Calculated properties

Task: estimate the an independent-particle absorption spectrum (r2SCAN, shifted to HSE06's gap) result for K3B6O10Cl (KBOC) in R3m (gap: HSE06, wavelength: 532, thickness: 500).
Answer: Abbe's number 72.3